With DFT-r2SCAN, we obtain for YTi2Ga2 [I4/mmm, tetragonal] an average net Bader charge per Y atom of 1.65 e, an average net Bader charge per Ti atom of 0.82 e and an average net Bader charge per Ga atom of -1.64 e.